Simulation summary

Calculations on InCdTiCl6 (space group P312) with r2SCAN yield a cell parameter a of 6.662 angstrom and a unit-cell parameter c of 6.751 angstrom.
With r2SCAN, we obtain for Rb4NiO4 (space group C2/m) a V/N of 19.9 Å³/atom.
With r2SCAN+rVV10, we obtain for Ba2Pt4NiGe3 (space group P-4m2) an electronic density of states near the Fermi level (within about 0.4 eV) of 0.719 states/eV per atom.
With r2SCAN, we obtain for Ti at the Nb position in NbRh (space group P4/mmm) (site fraction 1/16) an electronic density of states near the Fermi level (within about 0.4 eV) of 0.841 states/eV per atom.
With PBEsol, we obtain for Ir2Rh (space group P4/mmm) a V/N of 13.9 Å³/atom.
With r2SCAN, we obtain for a (111) slab of Ir6Al2B (space group Fm-3m) (9.1 Å slab) an electronic density of states near the Fermi level (within about 0.2 eV) of 0.830 states/eV per atom.
With r2SCAN, we obtain for Fe substituting for Ni (4-fold site) in Ni2Mo3O8 (space group P63mc) (1 in 4) (remark: doubtful: a label or description may not fit the structure that was computed) an energy of substitution of -1.17 eV.
With PBEsol, we obtain for a neutral vacancy on the Sr sublattice in SrCo2Zn3 (space group P6/mmm) (calculated in a cell of 36 atoms) (remark: doubtful: the moment doesn't fit the electron count, so bands are partly filled on this k-mesh) a computed HOMO-LUMO energy gap ΔE_HL of 0.000 eV.
With MS2, we obtain for Sr3TaNbO8 (space group R3m) (remark: doubtful: the cell and its end members may not have kept one structure) an energy relative to the composition-weighted average of Sr3Ta2O8 and Sr3Nb2O8 in their R-3m forms of 0.089 meV per atom.
With PET-OMat-S+D3(BJ) (machine-learned potential), we obtain for YHo2Cs3Se6 (space group C2/m) (remark: not the ground state) a shear modulus (VRH average) of 23.27 GPa, a Hill-averaged Young's modulus of 58.02 GPa, a frequency of the highest optical mode at Γ in the computed cell of 184.9 cm⁻¹, an energy relative to the composition-weighted average of HoCsSe2 and YCsSe2 in their R-3m forms of -0.011 meV per atom, a Hill-averaged Poisson ratio of 0.247 and an aggregate compressional wave velocity V_P of 3.493 km/s.
Calculations on Pt substituting for Pd (next to 2 Bi, 2 Mn and 8 Pd) in MnPd6Bi (space group P4/mmm) (1 in 24) with r2SCAN+rVV10 (remark: doubtful: it includes the strain energy of another functional's geometry) yield an energy of substitution of 0.01 eV.
Calculations on Al at the C position in K2MgC2O6 (space group R-3m) (site fraction 1/8) with vdW-DF-C09 (remark: doubtful: the moment doesn't fit the electron count, so bands are partly filled on this k-mesh) yield a total spin moment per cell of 0.556 Bohr magnetons and a maximum site-projected spin moment of 0.096 Bohr magnetons.